Computed values

Within PBE+D2, monoclinic Ge₄N₄OS [Cm] is found to have a calculated energy gap of 2.77 eV. hexagonal InTe [P6̄m2] was studied in PET-MAD-S 1.6+D3(BJ) (machine-learned potential), where its single-crystal elastic constant C44 equals 9.83 GPa and its polycrystalline Poisson's ratio ν (Hill average) equals 0.267.